SnGeS4 (I-4), ε_biax = +1.5% in the (100) plane / sX-LDA / calculated energy band gap: 2.76 eV
Mg5S4Te (I-4) / B3LYP / calculated energy band gap: 4.29 eV
Ag4Cu (Immm) / HSE06 hybrid DFT / calculated energy band gap: 0.00 eV
Hf2GaBi3 intermetallic (P-4m2), at 3 GPa / rSCAN / calculated energy band gap: 0.00 eV